First-principles data

Mn2GeO4 in Pnma, No. 62 by r²SCAN+U => mean phonon frequency ⟨ω⟩ for Mn atoms 186 1/cm, mean phonon frequency ⟨ω⟩ for Ge atoms 292 1/cm, mean phonon frequency ⟨ω⟩ for O atoms 434 1/cm
α-Li7VN4 by r²SCAN => mean phonon frequency ⟨ω⟩ for Li atoms 438 1/cm, mean phonon frequency ⟨ω⟩ for V atoms 399 1/cm, mean phonon frequency ⟨ω⟩ for N atoms 490 1/cm
Nd4MnOSe6 in P63mc by r²SCAN => mean phonon frequency ⟨ω⟩ for Nd atoms 106 1/cm, mean phonon frequency ⟨ω⟩ for Mn atoms 126 1/cm, mean phonon frequency ⟨ω⟩ for O atoms 374 1/cm, mean phonon frequency ⟨ω⟩ for Se atoms 132 1/cm
Cd2Zn2Te3Se in C2, No. 5 by r²SCAN+rVV10 => mean phonon frequency ⟨ω⟩ for Cd atoms 97 1/cm, mean phonon frequency ⟨ω⟩ for Zn atoms 138 1/cm, mean phonon frequency ⟨ω⟩ for Te atoms 113 1/cm, mean phonon frequency ⟨ω⟩ for Se atoms 150 1/cm
RbCO2N5 in Cc, No. 9 by r²SCAN => mean phonon frequency ⟨ω⟩ for Rb atoms 71 1/cm, mean phonon frequency ⟨ω⟩ for C atoms 926 1/cm, mean phonon frequency ⟨ω⟩ for O atoms 472 1/cm, mean phonon frequency ⟨ω⟩ for N atoms 732 1/cm
SrSnTeO6 in P312 by r²SCAN => mean phonon frequency ⟨ω⟩ for Sr atoms 127 1/cm, mean phonon frequency ⟨ω⟩ for Sn atoms 212 1/cm, mean phonon frequency ⟨ω⟩ for Te atoms 257 1/cm, mean phonon frequency ⟨ω⟩ for O atoms 461 1/cm
Ho2CdS4 in Fd-3m, No. 227 by r²SCAN+rVV10 => mean phonon frequency ⟨ω⟩ for Ho atoms 107 1/cm, mean phonon frequency ⟨ω⟩ for Cd atoms 100 1/cm, mean phonon frequency ⟨ω⟩ for S atoms 240 1/cm
Y2HfO5 in Pnma, No. 62 by r²SCAN => mean phonon frequency ⟨ω⟩ for Y atoms 183 1/cm, mean phonon frequency ⟨ω⟩ for Hf atoms 182 1/cm, mean phonon frequency ⟨ω⟩ for O atoms 425 1/cm